First-principles data

compound; space group; theory; result
Sc₃TiIn₄; #123; r2SCAN; "scandium 3d density of states at the Fermi energy per eV per scandium atom 0.68; titanium 3d density of states at the Fermi energy per eV per titanium atom 0.82; indium 5s density of states at the Fermi energy per eV per indium atom 0.018; indium 5p density of states at the Fermi energy per eV per indium atom 0.13"
LiNdSn; P63mc; r2SCAN; "reflectance trough wavelength 400 nm; reflectance at the dip 36 %"